When SrCaAg₂ [Pmma, No. 51] is calculated with r2SCAN meta-GGA, the interband ε_2 at 3 eV is 3.2 and the interband ε_2 at 5 eV is 2.5.

We ran r2SCAN meta-GGA on Sc3PdZn3Ge2 [P-62m] and found that its interband ε_2 at 0.5 eV is 22, its interband ε_2 at 0.75 eV is 42, its interband ε_2 at 1 eV is 27, its interband ε_2 at 1.25 eV is 23, its interband ε_2 at 1.5 eV is 17 and its interband ε_2 at 2 eV is 19.

When LaZrGe [I4/mmm, No. 139] is calculated with r2SCAN meta-GGA, the interband ε_2 at 3 eV is 13 and the interband ε_2 at 5 eV is 8.1.

When NbWS₄ [Pm, No. 6] is calculated with r2SCAN+rVV10, the interband ε_2 at 3 eV is 11 and the interband ε_2 at 5 eV is 11.

When FeZn₂Ga [I4/mmm, No. 139] is calculated with r2SCAN meta-GGA, the interband ε_2 at 0.5 eV is 28, the interband ε_2 at 0.75 eV is 29, the interband ε_2 at 1 eV is 40, the interband ε_2 at 1.25 eV is 42, the interband ε_2 at 1.5 eV is 31 and the interband ε_2 at 2 eV is 30.

We ran r2SCAN meta-GGA on V₃Mn₄Co [P4/mmm, No. 123] and found that its interband ε_2 at 3 eV is 26 and its interband ε_2 at 5 eV is 8.9.

We ran r2SCAN meta-GGA on Y₂IrAl₄Ge₂ [I4/mmm, No. 139] and found that its interband ε_2 at 3 eV is 15 and its interband ε_2 at 5 eV is 13.

When FeCoNi2 [I4/mmm] is calculated with r2SCAN meta-GGA, the interband ε_2 at 0.5 eV is 12, the interband ε_2 at 0.75 eV is 12, the interband ε_2 at 1 eV is 24, the interband ε_2 at 1.25 eV is 32, the interband ε_2 at 1.5 eV is 34 and the interband ε_2 at 2 eV is 30.